DFT results

PbHgSTe (Pmm2, orthorhombic) / r²SCAN / atomic volume 35.6 Å3/atom
YAgS2 (P212121, orthorhombic) / r²SCAN / formation enthalpy -1.59 eV atom⁻¹
ZnGa2SiN4 (I-42m), on the lattice of ZnIn2SiN4 / GGA-PBEsol / lowest optical-branch frequency at the BZ center (negative for an imaginary mode) 152.1 cm^-1 / orientationally averaged electronic relative permittivity ε_r,∞ 6.446 / directionally averaged long-wavelength refractive index 2.539
Cd3HgS2Te2 (P3m1, trigonal), 6 GPa / LDA+SOC (remark: without LO-TO splitting) / highest Γ-point phonon frequency 315 cm^-1
benitoite-type BaSi4O9 / GGA-PBEsol / orientationally averaged electronic relative permittivity ε_r,∞ 2.937 / directionally averaged long-wavelength refractive index 1.714 / birefringence (n_e − n_o) -0.026
pyrochlore-type scandium disilicate, (111) in-plane biaxial strain of -2% / GGA-PBEsol / lowest optical-branch frequency at the BZ center (negative for an imaginary mode) -44.53 cm^-1 / orientationally averaged electronic relative permittivity ε_r,∞ 4.434 / directionally averaged long-wavelength refractive index 2.106 / birefringence (n_e − n_o) 0.006 [measured: unstrained Sc2Si2O7 (thortveitite, C2/m): refractive index 1.793 (single crystal, at 589 nm, middle principal value)]
NbPt2 (I4/mmm, tetragonal) / PET-MAD-S 1.6 (machine-learned potential) / formation enthalpy -0.73 eV atom⁻¹
NaLi2As (R3m, rhombohedral) / LDA (remark: doubtful) / hole conductivity effective mass (directional harmonic mean) 0.245 m_0
V2In (I4/mmm, tetragonal), uniaxially strained by +3% along [001], zero transverse strain / r2SCAN+rVV10 / computed electronic band gap 0.00 eV
chalcopyrite lithium indium telluride, (110) in-plane biaxial strain of +1.6% / GGA-PBEsol / static ε_r 10.1 [measured: unstrained LiInTe2 (tetragonal, I-42d): static permittivity 7.9]
AgCdGaTe3 (P1, triclinic) / B3LYP / atomic volume 34.3 Å3/atom
ordered GaP0.75Sb0.25 (I-42m, tetragonal) / r²SCAN / computed electronic band gap 1.24 eV